First-principles data

Mo(110) (clean), band of the Mo-C stretch of CH3 bonded to In and Mo (one mode per cell) at the reacting site after the step InMe3 → InMe2* + Me*, cell area 1.1 nm²; DFT-PBEsol (remark: the product may have lower forms); avg. bond length (stretching bonds) 2.213 Å
amorphous Si3N4 with 4.3 F and 4.3 NH per nm², C atom (bonded to 2 H, O and C) of intact adsorbed EtOH, coverage 0.86 per nm²; HSE06 ΔSCF on r2SCAN+rVV10 geometries (remark: not checked against measurements; one small patch, and a learned potential made the glass; the surface is metastable, as it has a lower form); C 1s BE shift vs. the C bonded to C, O and 2 H in ethanol vapour -0.10 eV
gaseous SiH2FCl, name: chlorofluorosilane; binary-encounter-Bethe (BEB) theory on G0W0 levels//ωB97X-D3(BJ) (remark: not checked against measurements); Maxwellian electron-impact ionization rate coefficient at Te = 2 eV 7.7e-17 m³/s; Maxwellian electron-impact ionization rate coefficient at Te = 3 eV 9e-16 m³/s; Maxwellian electron-impact ionization rate coefficient at Te = 5 eV 7.6e-15 m³/s; Maxwellian electron-impact ionization rate coefficient at Te = 10 eV 4.7e-14 m³/s
LaF3 (0001) surface, ligand transfer F* + AlCl(CH3)2 → Cl* + AlF(CH3)2, which hands Cl to a top La atom (originally bonded to 9 F; already with 1 Cl in place of as many F), 1.33 nm² surface cell; rev-vdW-DF2//r2SCAN+rVV10 (remark: not checked against measurements); adsorption energy of the reactant in the initial state, negative when bound -1.57 eV
an extra Zn atom in amorphous Ta4N, relaxed from the largest voids, mean over sites; DFT (r2SCAN) (remark: not checked against measurements; a learned potential made the glass); E_sol (ref. bulk Zn) -0.19 eV
quartz (SiO2) (P3_221, No. 154), Mg–Li complex (Mg_Si–Li_i), charge -1, atom: Li with 4 O at 1.86 to 2.06 Å, part of the defect; PBEsol ΔSCF on r2SCAN geometries (remark: such values missed their lab check, which had only other elements); Li 1s binding energy minus that of interstitial lithium in charge state +1 -2.95 eV
polar orthorhombic HfO2 (Pca2_1, No. 29), Al–N complex (Al_Hf–N_O), charge +3, spin 1/2, on the O site with 3 Hf at a mean 2.10 Å, about C1 symmetry, nucleus: Al with 4 O at 1.79 to 1.89 Å, 1 N at 1.95 Å and 2 Hf at 2.89 to 2.91 Å, part of the defect, 1.95 Å from the atom with the most spin; DD-PBE0 on HSE06 geometries (remark: the electron may be partly the host's own; the isotropic part lacks core polarization); isotropic hyperfine parameter a for ²⁷Al 32.8 MHz; ²⁷Al anisotropic hyperfine constant b (A∥ = a + 2b) 5.25 MHz
α-In2Se3-type single layer of GaInSSe2 whose five atomic planes run Se, Ga, S, In, Se from the bottom up, polar starting point (bottom metal in tetrahedra, top metal in octahedra), relaxed; r2SCAN+rVV10 (remark: not checked against measurements); VB edge position at Γ relative to E_vac on the upper side -6.471 eV; CBM at Γ vs. vacuum (top surface) -5.596 eV